Simulation summary

SnZn3S4 (I-42m) | HSE06 | calculated lowest direct bandgap: 2.374 eV
elpasolite InNaK2F6 | LDA+SOC | maximum zone-centre phonon frequency ω_max of the modelled cell: 553.6 cm-1